DFT results

## LuFeB4(111) (space group Pbam)
r2SCAN results
E_surf: 2.6 J/m^2

## P4S10(1-10) (space group P-1)
r2SCAN+D4 results
E_surf: 0.1 J/m^2

## Ti3ON(11-1) (space group C2/m)
r2SCAN results
E_surf: 2.1 J/m^2

## NaTa3N5(043) (space group Cmcm)
r2SCAN results
E_surf: 1.2 J/m^2

## Cu2BeSnS4 (space group I-42m), (001) surface
r2SCAN results
remark: may be polar
E_surf: 1.3 J/m^2

## ZnFeRhO4(101) (space group Imma)
r2SCAN+U results
remark: may be polar
E_surf: 1.6 J/m^2

## AgAlGeSe4(121) (space group I-4)
r2SCAN results
remark: may be polar
E_surf: 0.5 J/m^2

## Y3ZnIn2(103) (space group P4/mmm)
r2SCAN results
E_surf: 1.0 J/m^2

## Os2Sn3(001) (space group P-4c2)
r2SCAN results
E_surf: 1.7 J/m^2

## CS2O3F2 (space group P3121), (10-11) surface
r2SCAN+D4 results
E_surf: 0.1 J/m^2

## PdSeI(102) (space group P42/mmc)
r2SCAN+rVV10 results
E_surf: 0.4 J/m^2

## Ba5V5O14(01-12) (space group P-3m1)
r2SCAN results
remark: may be polar
E_surf: 0.9 J/m^2

## MnRu3(10-13) (space group P63/mmc)
r2SCAN results
E_surf: 2.7 J/m^2

## Na5GaGe2(001) (space group P21/m)
r2SCAN results
E_surf: 0.3 J/m^2

## chalcopyrite ZnGeSb2 (space group I-42d), (112) surface
r2SCAN results
remark: may be polar
E_surf: 0.6 J/m^2

## AgCd2InS4(100) (space group Pmn21)
r2SCAN+rVV10 results
E_surf: 0.6 J/m^2

## La2CuAu2(001) (space group C2/m)
r2SCAN results
E_surf: 0.9 J/m^2

## La8Ge5Se(100) (space group I-4)
r2SCAN results
E_surf: 0.9 J/m^2

## MnNi6Al (space group P4/mmm), (112) surface
r2SCAN results
E_surf: 2.1 J/m^2

## Hf3Fe2Si3 (space group Cmcm), (130) surface, no spin
PBEsol results
E_surf: 2.3 J/m^2

## MgNi6As4 (space group P-6m2), (20-21) surface, no spin
r2SCAN results
E_surf: 0.9 J/m^2

## Ti3Nb2Mo(10-1) (space group P21/m)
r2SCAN results
E_surf: 2.2 J/m^2

## CF4(100) (space group C2/c)
r2SCAN+D4 results
E_surf: 0.1 J/m^2

## Mg2Ga (space group P-62c), (10-12) surface
r2SCAN results
remark: perhaps lowered by a distortion
E_surf: 0.8 J/m^2

## Ca3NBr3 (space group P21/m), (10-2) surface
r2SCAN+rVV10 results
E_surf: 0.3 J/m^2

## alpha-Na3AlH6(001)
r2SCAN results
E_surf: 0.4 J/m^2

## FeCo2(110) (space group P4/mmm)
r2SCAN results
E_surf: 2.5 J/m^2

## cubic Na3PSe4 (space group I-43m), (110) surface
r2SCAN+rVV10 results
E_surf: 0.4 J/m^2

## Hf3Nb2Ga3(10-11) (space group P63/mcm)
r2SCAN results
E_surf: 2.3 J/m^2

## Hf5Te4(120) (space group I4/m)
r2SCAN+rVV10 results
E_surf: 0.9 J/m^2

## LiSrAs (space group Pnma), (013) surface
r2SCAN results
E_surf: 0.8 J/m^2

## Ba3SrCa2Mo2O12(113) (space group P-4m2)
r2SCAN results
E_surf: 1.0 J/m^2